Calculated properties

According to r2SCAN+rVV10, butanethiol adsorbed on bare TiN(100) surface (lateral cell area: 1.16 nm²) has a nearest-neighbor distance from the molecule's S to surface Ti of 2.68 Å and a net Bader charge on the adsorbed molecule of -0.04 e.